r2SCAN+rVV10 predicts that CuSbS3 (R-3, no. 148) has a layer thickness d (between outermost atomic centres) of 3.02 Å, a strain ε of the layer when freed from the bulk of 0.0 %, a bulk interlayer spacing of 6.05 Å and a d_min (interlayer, atom to atom) of 3.66 Å. r2SCAN gives the (100) surface of Rb2ZrMo3O12 (C2/c) (ending in O over O and Rb) a surface energy σ of 0.14 J/m². RPA+ on HSE06's orbitals gives B_i diffusion in ordered crystalline ZnGaInO4 (+3 charge state) (remark: this method missed its lab check) a migration energy along the [0 1 0] direction of 1.35 eV. r2SCAN+rVV10 predicts that Sr3Rh (Cmcm) has a ΔHf of -0.15 eV per atom. r2SCAN+rVV10 gives TaTiTe4 (P2/m, no. 10) a layer exfoliation energy of 22.9 meV Å⁻², an E_exf per atom of 93 meV per atom, a single-layer electronic density of states at the Fermi energy of 0.51 per eV per atom, a work function W of the 2D sheet of 4.65 eV and a layer thickness d (between outermost atomic centres) of 3.52 Å. r2SCAN+U predicts that a disordered solid solution of CaV0.5Sn0.5O3 (Pnma, no. 62) has a ΔHf of -2.74 eV per atom. r2SCAN+rVV10 gives Ta2IrSe6 (C2/m) a strain ε of the layer when freed from the bulk of 0.0 %, a bulk interlayer spacing of 6.38 Å and a d_min (interlayer, atom to atom) of 3.61 Å. r2SCAN with HSE06 band edges gives a nitrogen dopant on an oxygen site in strontianite (SrCO3) (Wyckoff position 4c at (0.1, 0.25, 0.59), growth conditions giving the defect its lowest formation energy) (remark: further charges may be stable) an E_f(q = 0, EF = E_VBM) of 2.27 eV and an E_f(q = -1, EF = E_VBM) of 5.37 eV. r2SCAN+U predicts that a Fe2MgO4(011) slab (Imma, no. 74) (terminated by a half layer of Mg over Fe) has a position of filled surface states above the valence band edge of 0.35 eV, a depth of empty surface states below the conduction band minimum of 0.19 eV and an isotropic surface stress f (tensile positive) of -2.3 N/m. r2SCAN gives a disordered solid solution of InN0.967P0.033 (P6_3mc, no. 186) a ΔHf of -0.09 eV per atom. HSE06 gives a GaLi3Cs2O4(010) slab (Ibam, no. 72) (terminated by Li over Cs, from the bulk band edges) an ionization potential (IP) of 3.52 eV. r2SCAN with HSE06 band edges gives an oxygen-on-iodine antisite defect in Ra2B5O9I (Pnn2, no. 34) (site 2a: 0 0 0.64) a no. of unpaired e⁻ (charge 0) of 1 and a no. of unpaired e⁻ (charge -1) of 0.00.